First-principles data

With HSE06, we obtain for tetragonal Sr2Ti2Sb2OF2 (space group I4/mmm, tetragonal) a calculated energy band gap of 0.00 eV.
With HSE06, we obtain for rhombohedral Sr2Ag3Bi3S8 (space group R-3m, rhombohedral) a calculated energy band gap of 1.32 eV.
With HSE06, we obtain for orthorhombic BaAu2SnS4 (space group C2221, orthorhombic) a calculated energy band gap of 1.48 eV.
With r²SCAN, we obtain for NiAg7OF (space group P-3m1) a calculated energy band gap of 0.00 eV.